According to r²SCAN+rVV10 and r²SCAN, CaSn3S4 [Pm] (remark: signs depend on the cell's orientation) has a piezoelectric stress coefficient e$_{11}$ of -0.87 C m⁻², a piezoelectric stress coefficient e$_{12}$ of 0.07 C m⁻², a piezoelectric stress coefficient e$_{13}$ of 0.08 C m⁻², a piezoelectric stress coefficient e$_{15}$ of -0.57 C m⁻², a piezoelectric stress coefficient e$_{24}$ of -0.66 C m⁻² and a piezoelectric stress coefficient e$_{26}$ of -0.34 C m⁻².
At the r²SCAN level, TaNiGa [F-43m] (remark: signs depend on the cell's orientation) shows a piezoelectric stress coefficient e$_{14}$ of 0.23 C m⁻².
According to r²SCAN+U and HSE06, AlO$_{3}$Ti [P1] (remark: signs depend on the cell's orientation) has a piezoelectric stress coefficient e$_{31}$ of -0.15 C m⁻², a piezoelectric stress coefficient e$_{32}$ of 0.17 C m⁻², a piezoelectric stress coefficient e$_{33}$ of 0.11 C m⁻², a piezoelectric stress coefficient e$_{34}$ of 0.09 C m⁻², a piezoelectric stress coefficient e$_{35}$ of -0.34 C m⁻² and a piezoelectric stress coefficient e$_{36}$ of 0.19 C m⁻².
According to r²SCAN and HSE06, Gd$_{11}$O$_{24}$Y$_{5}$ [C2] (remark: signs depend on the cell's orientation) has a piezoelectric stress coefficient e$_{34}$ of 0.01 C m⁻² and a piezoelectric stress coefficient e$_{36}$ of 0.00 C m⁻².
At the r²SCAN level, ordered ZnSe$_{0.75}$S$_{0.25}$ [R3m] (remark: signs depend on the cell's orientation) shows a piezoelectric stress coefficient e$_{15}$ of -0.01 C m⁻², a piezoelectric stress coefficient e$_{22}$ of 0.02 C m⁻², a piezoelectric stress coefficient e$_{31}$ of -0.01 C m⁻² and a piezoelectric stress coefficient e$_{33}$ of 0.05 C m⁻².
At the r²SCAN+rVV10 and r²SCAN level, AgAlP$_{2}$S$_{6}$ [C2] (remark: signs depend on the cell's orientation) shows a piezoelectric stress coefficient e$_{34}$ of 0.02 C m⁻² and a piezoelectric stress coefficient e$_{36}$ of -0.01 C m⁻².
According to r²SCAN+rVV10 and r²SCAN, wurtzite InP [P63mc] (remark: signs depend on the cell's orientation) has a piezoelectric stress coefficient e$_{15}$ of -0.07 C m⁻², a piezoelectric stress coefficient e$_{31}$ of -0.10 C m⁻² and a piezoelectric stress coefficient e$_{33}$ of 0.07 C m⁻².
At the r²SCAN+rVV10 and r²SCAN level, Cu$_{3}$STaTe$_{3}$ [R3m] (remark: signs depend on the cell's orientation) shows a piezoelectric stress coefficient e$_{15}$ of 0.08 C m⁻², a piezoelectric stress coefficient e$_{22}$ of 0.04 C m⁻², a piezoelectric stress coefficient e$_{31}$ of 0.03 C m⁻² and a piezoelectric stress coefficient e$_{33}$ of -0.19 C m⁻².
According to r²SCAN, Ag$_{2}$AlGaO$_{4}$ [I$\bar{4}$] (remark: signs depend on the cell's orientation) has a piezoelectric stress coefficient e$_{14}$ of 0.42 C m⁻², a piezoelectric stress coefficient e$_{15}$ of 0.01 C m⁻², a piezoelectric stress coefficient e$_{31}$ of -0.18 C m⁻² and a piezoelectric stress coefficient e$_{36}$ of 0.15 C m⁻².
At the r²SCAN level, AsO$_{7}$P$_{2}$ [P1] (remark: signs depend on the cell's orientation) shows a piezoelectric stress coefficient e$_{21}$ of 0.07 C m⁻², a piezoelectric stress coefficient e$_{22}$ of 0.02 C m⁻², a piezoelectric stress coefficient e$_{23}$ of 0.05 C m⁻², a piezoelectric stress coefficient e$_{24}$ of 0.29 C m⁻², a piezoelectric stress coefficient e$_{25}$ of -0.14 C m⁻² and a piezoelectric stress coefficient e$_{26}$ of 0.15 C m⁻².
According to r²SCAN+U and HSE06, MnO$_{24}$P$_{6}$Sb$_{3}$ [P1] (remark: signs depend on the cell's orientation) has a piezoelectric stress coefficient e$_{31}$ of 0.00 C m⁻², a piezoelectric stress coefficient e$_{32}$ of -0.01 C m⁻², a piezoelectric stress coefficient e$_{33}$ of -0.05 C m⁻², a piezoelectric stress coefficient e$_{34}$ of -0.07 C m⁻², a piezoelectric stress coefficient e$_{35}$ of 0.03 C m⁻² and a piezoelectric stress coefficient e$_{36}$ of 0.02 C m⁻².
At the r²SCAN level, GaInO$_{5}$Sr$_{2}$ [Cmc2$_{1}$] (remark: signs depend on the cell's orientation) shows a piezoelectric stress coefficient e$_{15}$ of 0.28 C m⁻², a piezoelectric stress coefficient e$_{24}$ of -0.23 C m⁻², a piezoelectric stress coefficient e$_{31}$ of 0.20 C m⁻², a piezoelectric stress coefficient e$_{32}$ of -0.27 C m⁻² and a piezoelectric stress coefficient e$_{33}$ of 0.81 C m⁻².
At the r²SCAN level, Ag$_{2}$BaF$_{8}$ [I$\bar{4}$] (remark: signs depend on the cell's orientation) shows a piezoelectric stress coefficient e$_{14}$ of -0.18 C m⁻², a piezoelectric stress coefficient e$_{15}$ of 0.00 C m⁻², a piezoelectric stress coefficient e$_{31}$ of 0.01 C m⁻² and a piezoelectric stress coefficient e$_{36}$ of -0.28 C m⁻².
At the r²SCAN+rVV10 and r²SCAN level, CdSeTeZn [Cc] (remark: signs depend on the cell's orientation) shows a piezoelectric stress coefficient e$_{11}$ of 0.02 C m⁻², a piezoelectric stress coefficient e$_{12}$ of 0.02 C m⁻², a piezoelectric stress coefficient e$_{13}$ of 0.02 C m⁻², a piezoelectric stress coefficient e$_{15}$ of -0.09 C m⁻², a piezoelectric stress coefficient e$_{24}$ of 0.10 C m⁻² and a piezoelectric stress coefficient e$_{26}$ of 0.01 C m⁻².
At the r²SCAN level, NbPtGa [F-43m] (remark: signs depend on the cell's orientation) shows a piezoelectric stress coefficient e$_{14}$ of 0.18 C m⁻².
At the r²SCAN+rVV10 and r²SCAN level, In2SnSe5 [P1] (remark: signs depend on the cell's orientation) shows a piezoelectric stress coefficient e$_{11}$ of -0.06 C m⁻², a piezoelectric stress coefficient e$_{12}$ of 0.03 C m⁻², a piezoelectric stress coefficient e$_{13}$ of 0.28 C m⁻², a piezoelectric stress coefficient e$_{14}$ of -0.17 C m⁻², a piezoelectric stress coefficient e$_{15}$ of 0.08 C m⁻² and a piezoelectric stress coefficient e$_{16}$ of -0.12 C m⁻².
According to r²SCAN, ordered BeTe$_{0.6}$Se$_{0.4}$ [I$\bar{4}$m2] (remark: signs depend on the cell's orientation) has a piezoelectric stress coefficient e$_{15}$ of 0.28 C m⁻² and a piezoelectric stress coefficient e$_{31}$ of 0.28 C m⁻².
According to r²SCAN, Ag$_{2}$AlBiS$_{4}$ [Pmn2$_{1}$] (remark: signs depend on the cell's orientation) has a piezoelectric stress coefficient e$_{15}$ of 0.19 C m⁻², a piezoelectric stress coefficient e$_{24}$ of -0.17 C m⁻², a piezoelectric stress coefficient e$_{31}$ of -0.01 C m⁻², a piezoelectric stress coefficient e$_{32}$ of -0.16 C m⁻² and a piezoelectric stress coefficient e$_{33}$ of 0.51 C m⁻².
According to r²SCAN, AsBrHg$_{3}$S$_{4}$ [P6$_{3}$mc] (remark: signs depend on the cell's orientation) has a piezoelectric stress coefficient e$_{15}$ of -0.02 C m⁻², a piezoelectric stress coefficient e$_{31}$ of 0.05 C m⁻² and a piezoelectric stress coefficient e$_{33}$ of 0.24 C m⁻².
At the r²SCAN level, GeO$_{5}$Pb$_{3}$ [P2$_{1}$] (remark: signs depend on the cell's orientation) shows a piezoelectric stress coefficient e$_{14}$ of -0.09 C m⁻², a piezoelectric stress coefficient e$_{16}$ of -0.17 C m⁻², a piezoelectric stress coefficient e$_{21}$ of -0.19 C m⁻², a piezoelectric stress coefficient e$_{22}$ of -0.47 C m⁻², a piezoelectric stress coefficient e$_{23}$ of 0.03 C m⁻² and a piezoelectric stress coefficient e$_{25}$ of 0.03 C m⁻².
According to r²SCAN and HSE06, Ag$_{5}$CuF$_{8}$ [I$\bar{4}$] (remark: signs depend on the cell's orientation) has a piezoelectric stress coefficient e$_{14}$ of -0.01 C m⁻², a piezoelectric stress coefficient e$_{15}$ of -0.03 C m⁻², a piezoelectric stress coefficient e$_{31}$ of -0.46 C m⁻² and a piezoelectric stress coefficient e$_{36}$ of 0.06 C m⁻².
According to r²SCAN, AgBO$_{2}$ [Cc] (remark: signs depend on the cell's orientation) has a piezoelectric stress coefficient e$_{31}$ of 0.01 C m⁻², a piezoelectric stress coefficient e$_{32}$ of -0.02 C m⁻², a piezoelectric stress coefficient e$_{33}$ of -0.30 C m⁻² and a piezoelectric stress coefficient e$_{35}$ of -0.16 C m⁻².
According to r²SCAN+rVV10 and r²SCAN, As$_{2}$O$_{3}$ [P2$_{1}$] (remark: signs depend on the cell's orientation) has a piezoelectric stress coefficient e$_{14}$ of -0.03 C m⁻², a piezoelectric stress coefficient e$_{16}$ of -0.02 C m⁻², a piezoelectric stress coefficient e$_{21}$ of 0.01 C m⁻², a piezoelectric stress coefficient e$_{22}$ of 0.43 C m⁻², a piezoelectric stress coefficient e$_{23}$ of -0.03 C m⁻² and a piezoelectric stress coefficient e$_{25}$ of -0.02 C m⁻².
According to r²SCAN, monoclinic Ga$_{2}$Se$_{3}$ (remark: signs depend on the cell's orientation) has a piezoelectric stress coefficient e$_{11}$ of -0.15 C m⁻², a piezoelectric stress coefficient e$_{12}$ of 0.06 C m⁻², a piezoelectric stress coefficient e$_{13}$ of 0.04 C m⁻², a piezoelectric stress coefficient e$_{15}$ of -0.04 C m⁻², a piezoelectric stress coefficient e$_{24}$ of 0.09 C m⁻² and a piezoelectric stress coefficient e$_{26}$ of 0.02 C m⁻².